With HSE03, we obtain for BaLaCo2O5 (P4/mmm) a density of states within about 0.4 eV of the Fermi level of 0.064 states/eV per atom, a spin polarisation near the Fermi level of 4.43 % and a largest spin moment on one atom of 2.835 μB. With HSE06, we obtain for an I-for-Cl substitution (I_Cl) in Rb2MnCl6 (Fm-3m) (on 1 of 24 sublattice sites) a calculated widest gap near the Fermi level of 1.270 eV, a calculated gap between filled and empty levels of 1.270 eV, a net spin moment of the cell of 12 μB and a largest spin moment on one atom of 3.445 μB. With r2SCAN, we obtain for InPbTe (C2/m) a density of states within about 0.4 eV of the Fermi level of 0.191 states/eV per atom. Calculations on an As-for-Si substitution (As_Si) in Ca2Pd3Si (R-3m) (on 1 of 4 sublattice sites) with LDA yield a density of states within about 0.4 eV of the Fermi level of 0.389 states/eV per atom. Calculations on a neutral Cu interstitial (Cu_i) in ScCuSnS3 (P2_1/m) (36-atom supercell, referenced to the pure elements) with MACE-MPA-0 (machine-learned potential) yield a defect formation energy of 0.18 eV. Calculations on neutral S on the Se site (S_Se) in Ba2Cu2SSe2 (C2/m) (28-atom supercell) with HSE06 yield a mean outward shift of the defect site's first shell of neighbours of -0.111 Å and a largest shift of a host atom of 0.132 Å. With r2SCAN, we obtain for neutral Ti on the Hf site (Ti_Hf) (site 1 of 3) in Hf5Ti2C7 (P-1) (42-atom supercell) a mean outward shift of the defect site's first shell of neighbours of -0.043 Å and a largest shift of a host atom of 0.048 Å. Calculations on the (100) surface of YNi2B2C (I4/mmm) (7.0 Å film) with PET-OMat-S (machine-learned potential) yield a surface energy of 2.05 J/m². Calculations on GaAl6P4As3 (R3m) with r2SCAN yield a lattice constant a of 3.931 Å and a lattice constant c of 67.42 Å. With HSEsol, we obtain for a Tl-for-Al substitution (Tl_Al) in AuAl (Pnma) (6.25% Tl substitution) a density of states within about 0.4 eV of the Fermi level of 0.200 states/eV per atom. Calculations on a Ca-for-Mg substitution (Ca_Mg) in MgLaY (I4mm) (on 1 of 9 sublattice sites) with r2SCAN yield a substitution energy of 0.47 eV. Calculations on ordered InAs0.2Sb0.8 (Cm) with r2SCAN yield an energy of formation of -0.26 eV per atom. Calculations on the (110) surface of TaWSi4 (P4/mmm) (11.4 Å slab) with SOGGA yield a surface energy of 2.72 J/m². Calculations on a Ca-for-Mg substitution (Ca_Mg) (next to 2 S and 4 Se) in ordered MgS0.8Se0.2 (I4/mmm) (on 1 of 25 sublattice sites) with evGW0@r2SCAN yield a calculated widest gap near the Fermi level of 4.258 eV and a calculated gap between filled and empty levels of 4.258 eV. With PBEsol, we obtain for a neutral Hf-on-Zr antisite in HfZr2V2N5 (R-3m) (40-atom cell) (remark: doubtful) a density of states within about 0.4 eV of the Fermi level of 0.440 states/eV per atom, a spin polarisation near the Fermi level of 6.41 %, a net spin moment of the cell of 0.521 μB and a largest spin moment on one atom of 0.979 μB. Calculations on the (10-11) surface of Nb2W5 (R-3m) (7.6 Å slab) with mBEEF yield a calculated band gap of 0.00 eV.